Calculated properties

H_i defect in amorphous In-Ga-Zn oxide, cation ratio In:Ga:Zn = 5:1:6, charge -1, with H bonded to Zn at 1.66 Å, Zn at 1.72 Å, and 2.71 Å from the nearest O | r²SCAN (remark: a learned potential made the glass; this method's wavenumbers just missed their lab check) | ω_max of H (harmonic): 1538 cm^-1 | net atomic charge of H from Bader analysis: -0.44 e
HfO2 in the polar orthorhombic Pca2_1 phase, (001) film at 0% biaxial strain, single domain, axis 1 the long one and 3 along the polarization as counted from fluorite | LDA (remark: not checked against measurements) | elastic constant C44: 97 GPa | elastic constant C55: 103 GPa | elastic constant C66: 145 GPa
single Pb adatom on suspended graphene with a tetravacancy made by removing one C atom and its three neighbours, each of its 6 edge atoms terminated by one H | rev-vdW-DF2 on r2SCAN+rVV10 geometries (remark: not checked against measurements) | penetration barrier through the sheet from the landing site: 1.57 eV
amorphous multicomponent oxide with In, Ga and Zn cations in a mole ratio of 1:1:2, O atom (bonded to 2 In and 2 Zn at 2.03 to 2.32 Å), defect-free, quenched sample 4 | r2SCAN with semicore states (remark: such values missed their lab check; a learned potential made the glass; the sign means little, as η is near 1) | ¹⁷O NMR quadrupolar coupling parameter C_Q: 2.13 MHz
amorphous multicomponent oxide with In, Ga and Zn cations in a mole ratio of 2:1:2, O atom (bonded to 1 In and 3 Zn; 3.07 Å from the defect) at an O vacancy holding one H (charge -1; as H on metal; the missing O was bonded to 1 In, 1 Ga and 2 Zn; nearest metals Ga at 1.5 Å, In at 1.9 Å, Zn at 2.2 Å, In at 3.0 Å and In at 3.6 Å) | LAK on r2SCAN geometries (remark: such values missed their lab check; a learned potential made the glass; metals trap two of the electrons, and in HSE06 such forms are almost never as stable as charge +1) | ¹⁷O NMR quadrupolar coupling parameter C_Q: -1.41 MHz
reaction HCl* → Cl* + H* on Si-terminated CoSi2(111) precovered with 5.4 SiCl per nm², 1.12 nm² cell | rev-vdW-DF2 (remark: this method missed its lab check on clean surfaces' barriers) | intrinsic activation energy of the surface step, from the adsorbed reactant: 0.26 eV | reverse reaction barrier with respect to separately adsorbed products: 0.89 eV | apparent activation barrier, referenced to the gas-phase reactant: -0.05 eV | ΔETS relative to the clean surface (gas-phase reference for both): -0.05 eV
amorphous WO3 surface bearing 4.1 OH groups per square nanometer, a model of the native oxide on W metal, inhibitor layer of trimethoxy(propyl)silane (bound by Si(nPr)(OMe)3 + H* → SiC5H13O2* + CH4O), 1.46 nm² cell | optB88-vdW//r2SCAN+rVV10 (remark: r2SCAN+rVV10 missed its lab check on layers' densities and losses; one patch of a glass that a learned potential made) | saturation uptake per unit area, until sites run out or further molecules gain over 1.0 eV less than the first: 2.0 molecules per nm²
the reaction 1/2 IrSi(s) + Ir(C2H4)2Cp(g) → 1/2 Ir3Si(s) + 23/4 C(s) + 13/4 CH4(g) | r2SCAN+rVV10//rev-vdW-DF2 (remark: this method missed its lab check, putting depositions too far uphill) | reaction energy (electronic): -5.34 eV | ΔrG at 200 °C, pi = 1 bar for every gas: -6.64 eV | ΔrG at 300 °C, pi = 1 bar for every gas: -6.89 eV | ΔrG at 400 °C, pi = 1 bar for every gas: -7.12 eV
surface reaction CHOH_ads → CH_ads + OH_ads over W(110) | rev-vdW-DF2 (remark: this method missed its lab check) | intrinsic activation energy of the surface step, from the adsorbed reactant: 0.04 eV
indium gallium oxide (amorphous, 3 In per 1 Ga), O atom (bonded to 2 In and 1 Ga; 2.90 Å from the defect) at an O vacancy (charge 0; the missing O was bonded to 2 In and 1 Ga; nearest metals Ga at 1.6 Å, In at 2.2 Å, In at 2.6 Å, Ga at 3.0 Å and In at 3.6 Å) | r²SCAN (remark: such values missed their lab check; a learned potential made the glass) | ¹⁷O NMR quadrupolar coupling parameter C_Q: 3.60 MHz | EFG asymmetry parameter η: 0.82
otherwise hydrogen-terminated Si(110) surface, loss peak (mostly the symmetric C-H stretch of CH3 bonded to Si) in the infrared difference spectrum (after less before, reacting groups only, field normal to the surface, 20 cm-1 line width) of the step SiH2CH3* → SiH* + CH4(g) (at two bonded surface atoms (Si-SiH2CH3 and Si-H)), 1.3 nm² cell | r2SCAN+rVV10 (remark: the product may have lower forms) | harmonic wavenumber: 3024 cm^-1
Pt9Cu3B5 (P-62m), r2SCAN structure | HSE06 + Boltzmann transport with a constant mean free path (remark: not checked against measurements) | [ρ(B) − ρ(0)]/ρ(0) (orbital, B ⊥ J, mean of three axes, Bλ = 100 T nm): 1.6 % | [ρ(B) − ρ(0)]/ρ(0) (orbital, B ⊥ J, mean of three axes, Bλ = 1000 T nm): 53 % | longitudinal orbital magnetoresistance Δρ/ρ at Bℓ = 100 T nm, averaged over three axes: 0.70 % | longitudinal orbital magnetoresistance Δρ/ρ at Bℓ = 1000 T nm, averaged over three axes: 23 %